Calculated properties

orthorhombic Pd2B(010)/orthorhombic LaScO3(100) contact / r2SCAN+rVV10 with HSE06 band edges (remark: this method failed a lab check: a barrier's change between two metals on one substrate) / φBn: 2.19 eV / φBp: 3.65 eV
tetragonal InBi(001)/tetragonal Ba4As2O(101) contact / r2SCAN+rVV10 with HSE06 band edges (remark: this method failed a lab check: a barrier's change between two metals on one substrate) / φBn: 0.55 eV / φBp: 0.58 eV
P-3m1 Co2AlSi2(0001) on Fd-3m Si(111) / r2SCAN+rVV10 with HSE06 band edges (remark: this method failed a lab check: a barrier's change between two metals on one substrate) / φBn: 0.29 eV / φBp: 0.83 eV
Mg(0001) on Mg-ended KMgF3(001) (cubic perovskite structure) / r2SCAN+rVV10 with HSE06 band edges / φBn: 3.21 eV
Pnma HfSi(210) on R-3m Sr3P2O8(01-15) / r2SCAN+rVV10 with HSE06 band edges (remark: this method failed a lab check: a barrier's change between two metals on one substrate) / φBn: 2.84 eV / φBp: 4.70 eV
monolayer ZrS2 on Ir(100) / r2SCAN+rVV10 with HSE06 band edges (remark: the sheet didn't stay whole; this method failed a lab check: a barrier's change between two contacts, against spectra) / φBn: 0.744 eV / φBp: 1.242 eV
monoclinic Ni5Ge3(001)/hexagonal WS2(0001) contact / r2SCAN+rVV10 with HSE06 band edges (remark: this method failed a lab check: a barrier's change between two metals on one substrate) / φBn: 0.67 eV / φBp: 0.83 eV
La in contact with ZnO(000-1) / r2SCAN with HSE06 band edges (remark: this method failed its lab check) / φBn: -0.58 eV / φBp: 3.08 eV
cubic LuMg(111)/trigonal Ba5Nb4O15(0001) contact / r2SCAN+rVV10 with HSE06 band edges (remark: this method failed a lab check: a barrier's change between two metals on one substrate) / φBn: 0.55 eV / φBp: 3.55 eV
Yb3Si5 on InAlP2(001) / r2SCAN with HSE06 band edges (remark: this method failed a lab check: a barrier's change between two contacts on one III–V crystal; this method failed a lab check: a barrier's change between two nitrides or other such compounds on Si or Ge) / φBn: 0.33 eV / φBp: 1.90 eV
orthorhombic SrRuO3(010)/tetragonal BaTiO3(100) contact / r2SCAN+rVV10 with HSE06 band edges (remark: this method failed a lab check: a barrier's change between two metals on one substrate) / φBn: 1.02 eV / φBp: 2.26 eV
Yb in contact with H-terminated diamond(110) / r2SCAN with HSE06 band edges (remark: this method failed its lab check) / φBn: 4.11 eV / φBp: 1.19 eV
I4/mmm WSi2(101) on P21/c Ba2TiO4(010) / r2SCAN+rVV10 with HSE06 band edges (remark: this method failed a lab check: a barrier's change between two metals on one substrate) / φBn: 3.14 eV / φBp: 2.63 eV
YAg on AlN(0001) / r2SCAN with HSE06 band edges (remark: this method failed its lab check) / φBn: 3.06 eV / φBp: 2.55 eV
PtGa2 on diamond(111) / r2SCAN with HSE06 band edges (remark: this method failed its lab check) / φBn: 4.39 eV / φBp: 0.91 eV
hydrogen interstitial at the CoSi2(110)/Si(110) interface, 1.59×10¹⁴ per cm² / DFT-HSE06 (remark: an idealized interface; the same calculation in r2SCAN failed its lab check) / electron SBH: 0.56 eV / Schottky barrier height to p-type material, φBp: 0.59 eV
TaSn2 on Si(001) / r2SCAN with HSE06 band edges (remark: this method failed its lab check) / φBn: 0.56 eV / φBp: 0.56 eV
Pnma Co2Si(001) on Cmc21 BaMgF4(010) / r2SCAN+rVV10 with HSE06 band edges (remark: this method failed a lab check: a barrier's change between two metals on one substrate) / φBn: 3.17 eV / φBp: 6.30 eV
YGe on SiGe(001) / r2SCAN with HSE06 band edges / φBn: 0.62 eV / φBp: 0.41 eV
film of a-Si0.8Ga0.2O1.63N0.18 on GaSb / r2SCAN with hybrid band edges (remark: a learned potential made the glass; this method failed its lab check) / band offset CBM(Si0.8Ga0.2O1.63N0.18) − CBM(GaSb): 3.12 eV / band offset VBM(GaSb) − VBM(Si0.8Ga0.2O1.63N0.18): 4.104 eV
IrTe2/GeSe monolayer / r2SCAN+rVV10 with HSE06 band edges (remark: this method failed a lab check: a barrier's change between two contacts, against spectra) / φBn: 1.513 eV / φBp: 0.357 eV
Co2Si in contact with Ga2AsSb(001) / r2SCAN with HSE06 band edges (remark: this method failed a lab check: a barrier's change between two contacts on one III–V crystal; this method failed a lab check: a barrier's change between two nitrides or other such compounds on Si or Ge) / φBn: 0.19 eV / φBp: 0.22 eV
Pt7Cu in contact with GaAs(001) / r2SCAN with HSE06 band edges (remark: this method failed its lab check) / φBn: 0.82 eV / φBp: 0.40 eV
tetragonal Mn3Ga(001)/cubic KNiF3(100) contact / r2SCAN+rVV10 with HSE06 band edges (remark: this method failed a lab check: a barrier's change between two metals on one substrate) / φBn: 2.30 eV / φBp: 3.94 eV
I4/mcm CuAl2(101) on Pm-3m Ca3SnO(100) / r2SCAN+rVV10 with HSE06 band edges (remark: this method failed a lab check: a barrier's change between two metals on one substrate) / φBn: 0.66 eV / φBp: -0.42 eV
PdCoO2 in contact with CdTe(001) / r2SCAN with HSE06 band edges (remark: this method failed a lab check: a barrier's change between two contacts on one III–V crystal; this method failed a lab check: a barrier's change between two nitrides or other such compounds on Si or Ge) / φBn: 1.11 eV / φBp: 0.13 eV
cubic NbO(110)/TiO2(101) (I4_1/amd) contact / r2SCAN+rVV10 with HSE06 band edges (remark: this method failed a lab check: a barrier's change between two metals on one substrate) / φBn: 0.14 eV / φBp: 3.45 eV
Mo(110) bonded to Sr-ended SrZrO3(010) (orthorhombic perovskite type) / r2SCAN+rVV10 with HSE06 band edges / φBn: 1.16 eV
cubic Rh(100)/orthorhombic Ta3N5(110) contact / r2SCAN+rVV10 with HSE06 band edges (remark: this method failed a lab check: a barrier's change between two metals on one substrate) / φBn: 0.72 eV / φBp: 1.51 eV
P-31c Ti3O(0001) on R3m InSe(0001) / r2SCAN+rVV10 with HSE06 band edges (remark: this method failed a lab check: a barrier's change between two metals on one substrate) / φBn: 0.55 eV / φBp: 0.57 eV
V in contact with Si(001) / r2SCAN with HSE06 band edges / φBn: 0.44 eV / φBp: 0.68 eV; vs measured: V on Si: Schottky barrier for electrons 0.7 eV (n-type)
orthorhombic YSi(010)/orthorhombic ZnCl2(010) contact / r2SCAN+rVV10 with HSE06 band edges (remark: this method failed a lab check: a barrier's change between two metals on one substrate) / φBn: 1.22 eV / φBp: 4.34 eV